Simulation summary

Q: What does SCAN+rVV10 give for InGaSb2 (Pm, No. 6)?
A: The calculated electronic gap between occupied and empty levels is 0.037 eV.

Task: estimate the r²SCAN result for Sb substituting for Te (next to 2 Na and 3 Zr) in NaCuZrTe3 (Pnma) (1 in 24).
Answer: calculated electronic gap between occupied and empty levels 0.000 eV

Task: estimate the HISS result for SrV2O5 (Pmmn, No. 59).
Answer: calculated electronic gap between occupied and empty levels 4.670 eV and largest local magnetic moment (spin contribution) 0.775 μ_B

Task: estimate the MS-B86bl result for a neutral Hf-on-Mg antisite (Hf_Mg) (13-fold site) in Mg2Hf2Pt3 (R3m, No. 160) (28-atom host supercell).
Answer: calculated electronic gap between occupied and empty levels 0.000 eV

Q: What does optB88-vdW give for a neutral In-on-Ga antisite (In_Ga) (site 2 of 5) in InGa5P2As4 (Cm, No. 8) (36-atom host supercell)?
A: The calculated electronic gap between occupied and empty levels is 0.036 eV.

Q: What does HSE12+SOC give for CaPtAs (Pmc2_1, No. 26)?
A: The calculated electronic gap between occupied and empty levels is 0.152 eV.

Task: estimate the optB88-vdW result for a Bi dopant on a Se site (Bi_Se) in lead diselenide (PbSe2) (I4/mcm, No. 140) (1 of 16 replaced).
Answer: calculated electronic gap between occupied and empty levels 0.000 eV

Q: What does SCAN give for a neutral In vacancy in MgInBi (F-43m) (24-atom cell)?
A: The calculated electronic gap between occupied and empty levels is 0.000 eV.

Q: What does HSE give for Rh substituting for Pb in pyrite-type PbO2 (Pa-3) (1 in 8) (remark: doubtful: the moment doesn't fit the electron count, so bands are partly filled on this k-mesh)?
A: The calculated electronic gap between occupied and empty levels is 0.000 eV, the total magnetic moment per cell is 1.25 μ_B and the largest local magnetic moment (spin contribution) is 0.826 μ_B.

Task: estimate the GGA-PBEsol result for Sn4Si4CGe7 (P1, No. 1).
Answer: calculated electronic gap between occupied and empty levels 0.000 eV

Q: What does r2SCAN+rVV10 give for Ga2Al4N3P3 (P3m1, No. 156)?
A: The calculated electronic gap between occupied and empty levels is 0.000 eV.

Task: estimate the GGA-PBEsol result for a neutral In vacancy (site 2 of 2) in InGaAlSb3 (Pm) (48-atom cell).
Answer: calculated electronic gap between occupied and empty levels 0.000 eV

Q: What does optB88-vdW give for a Pb dopant on a Cu site (Pb_Cu) in SrCuAs (P6_3/mmc, No. 194) (1 of 8 replaced)?
A: The calculated electronic gap between occupied and empty levels is 0.000 eV.

Task: estimate the DSH result for Li6CuB4O10 (P1).
Answer: calculated electronic gap between occupied and empty levels 8.281 eV and largest local magnetic moment (spin contribution) 0.879 μ_B

Task: estimate the mBEEF result for neutral H at an interstitial site (H_i) in Cd3Zn2S2Te3 (Cm, No. 8) (30-atom host supercell) (remark: doubtful: the moment doesn't fit the electron count, so bands are partly filled on this k-mesh).
Answer: calculated electronic gap between occupied and empty levels 0.000 eV

Task: estimate the r²SCAN result for a Ga dopant on a Si site (Ga_Si) in BeHfSi (P6_3/mmc, No. 194) (1 of 24 replaced).
Answer: calculated electronic gap between occupied and empty levels 0.000 eV

Task: estimate the WC result for neutral H at an interstitial site (H_i) in CsCdVCl6 (P312, No. 149) (27-atom host supercell).
Answer: calculated electronic gap between occupied and empty levels 0.000 eV

Task: estimate the LDA result for a neutral missing H atom (v_H) (site 3 of 3) in BaH4O3 (Pmc2_1, No. 26) (32-atom host supercell).
Answer: calculated electronic gap between occupied and empty levels 0.809 eV

Task: estimate the GGA-PBEsol result for a Cu dopant on a Mg site (Cu_Mg) (site 2 of 2) in Mg3CdZn2O6 (P-4m2, No. 115) (1 of 12 replaced).
Answer: calculated electronic gap between occupied and empty levels 0.000 eV

Q: What does LDA give for a N dopant on an O site (N_O) in NaBa3BiO6 (R-3c, No. 167) (1 of 24 replaced)?
A: The calculated electronic gap between occupied and empty levels is 0.118 eV.

Task: estimate the HSE06+D3 result for an O dopant on a Cl site (O_Cl) (site 3 of 3) in TiN3Cl3 (P-1, No. 2) (8.33% O-doped).
Answer: calculated electronic gap between occupied and empty levels 2.408 eV, total magnetic moment per cell 1 μ_B and largest local magnetic moment (spin contribution) 0.442 μ_B

Task: estimate the GGA-PBEsol result for a neutral O vacancy in BaOsCoO6 (P312) (27-atom cell).
Answer: calculated electronic gap between occupied and empty levels 0.114 eV

Q: What does GGA-PBEsol give for a Cl dopant on a S site (Cl_S) (next to 2 Hf and 1 Sn) in HfSnS4 (C2/m, No. 12) (1 of 24 replaced)?
A: The calculated electronic gap between occupied and empty levels is 0.000 eV.

Q: What does GAM give for Zn2Sn2AsSb3 (C2, No. 5)?
A: The calculated electronic gap between occupied and empty levels is 0.044 eV.

Task: estimate the HSE result for a neutral missing In atom (v_In) (next to 3 As and 1 Sb) in In4As3Sb (Pmm2, No. 25) (32-atom host supercell).
Answer: calculated electronic gap between occupied and empty levels 0.000 eV

Task: estimate the rev-vdW-DF2 result for Hf2ZrS4Se2 (P-3m1, No. 164).
Answer: calculated electronic gap between occupied and empty levels 0.000 eV

Task: estimate the GW (G₀W₀@HSE06) result for O substituting for F (next to 8 F, 1 La, 1 Na and 2 Sr) in NaSrLaF6 (P3) (16.7% O).
Answer: calculated electronic gap between occupied and empty levels 5.888 eV

Q: What does HSE give for a Ge dopant on a Ga site (Ge_Ga) (site 1 of 2) in In5Ga2As7 (Cm, No. 8) (1 of 6 replaced)?
A: The calculated electronic gap between occupied and empty levels is 0.000 eV.

Task: estimate the r²SCAN result for a neutral missing P atom (v_P) (site 1 of 3) in In8P3As4Sb (R3m, No. 160) (48-atom host supercell).
Answer: calculated electronic gap between occupied and empty levels 0.000 eV

Task: estimate the r2SCAN+D3(BJ)-ATM result for a P dopant on a S site (P_S) in CsAuS (Cmcm, No. 63) (1 of 8 replaced).
Answer: calculated electronic gap between occupied and empty levels 0.763 eV

Task: estimate the HSE06+D3(BJ) result for a Fe dopant on a Mo site (Fe_Mo) (next to 3 S and 3 Se) in MoSSe (P3m1, No. 156) (1 of 12 replaced).
Answer: calculated electronic gap between occupied and empty levels 0.000 eV, total magnetic moment per cell 2 μ_B and largest local magnetic moment (spin contribution) 3.081 μ_B

Q: What does HSE give for cobalt indate (CoIn2O4) (Fd-3m, No. 227)?
A: The calculated electronic gap between occupied and empty levels is 2.138 eV and the largest local magnetic moment (spin contribution) is 2.657 μ_B.